Computed values

La2Ni3ZnSb4 in P-4m2, +1% uniaxial strain along [110], other dimensions held / BLYP (remark: doubtful: the average over energy may be far from the value at the Fermi level itself, and can even change the other way) / DOS near E$_F$ (about ±0.2 eV) 0.414 states/eV per atom
Co$_3$Ni$_2$Cu in P3m1 / PBEsol / DOS near E$_F$ (about ±0.2 eV) 0.970 states/eV per atom / spin polarization ratio near the Fermi energy -66.17 % / highest spin moment of any atom 1.668 Bohr magnetons